Crystal & System & Functional & Remark & Shortest Hf-O bond distance [angstrom] & Maximum Hf–O bond length [angstrom] & Bond length between surface Hf and adsorbate F [angstrom] \\
\hline
hydroxylated m-HfO$_{2}$($\bar{1}$11) with terminal and bridging OH coverages of 2.3 and 2.3 nm⁻² & surface Hf atom (bonded to 6 O, and to F of the adsorbate; 1.9 Å below the adsorbate-free surface's top heavy atom) beside intact adsorbed hexafluoroacetylacetone (enol), θ = 0.76 nm⁻² & r2SCAN+rVV10 & at best metastable, as a reacted form is lower; a bond of the surface opens & 2.00 & 2.24 & 2.49 \\